Simulation summary

| formula | symmetry | method | formation energy [eV per atom] |
|---|---|---|---|
| Y₁₀Si₃Sb₃ | P-62m | r2SCAN meta-GGA | -0.92 |
| FrMnAs | P4/nmm | r2SCAN+rVV10 | -0.63 |
| LiBaInBr4 | P21/m | r2SCAN+rVV10 | -1.75 |
| RhIr₃ | Cmmm | r2SCAN meta-GGA | -0.02 |